First-principles data

According to DFT-r2SCAN, Ba2IrO3 (Immm) has a ΔHf of -2.12 eV atom⁻¹.
At the DFT-PBEsol level, NiCo2In3 (P4/mmm) shows a single-crystal elastic constant C13 of 121.7 GPa, a single-crystal elastic constant C33 of 194.5 GPa, a single-crystal elastic constant C44 of 83.66 GPa, a largest local magnetic moment (spin contribution) of 0.614 μB, a νH of 0.324 and a vL (polycrystal) of 4.753 km s⁻¹.
According to OFR2, TiZr2V (F-43m) (remark: doubtful) has a V/N of 19.5 A^3/atom.
According to optB88-vdW, HfTiGeSi3 (C2) (remark: doubtful: it includes the strain energy of another functional's geometry) has a ΔHf of -0.38 eV atom⁻¹.